Simulation summary

HSE06 with spin–orbit coupling run on tetragonal Mg3AsN (P4/mbm), electrons in the conduction band finished: (PF/τ)_max (300 K) = 12 ×10¹⁰ W/(m K² s), (PF/τ)_max (600 K) = 38 ×10¹⁰ W/(m K² s), (PF/τ)_max (900 K) = 73 ×10¹⁰ W/(m K² s)
DFT-r2SCAN run on trigonal Ca3Mg2Cu2As4 (P-3m1) (remark: without LO-TO splitting) finished: top zone-centre optical mode = 306 cm⁻¹